SiH2Cl2 adsorbed on Ge(111)-(1×1)-H with monolayer H termination of the top Ge atoms, intact molecule, surface coverage 0.80 nm^-2 / r2SCAN+rVV10 / minimum non-bonding separation of adsorbate Cl from surface H: 3.10 Å / largest change in Si-Cl bond length on adsorption: 0.002 Å / largest change in Si-H bond length on adsorption: -0.001 Å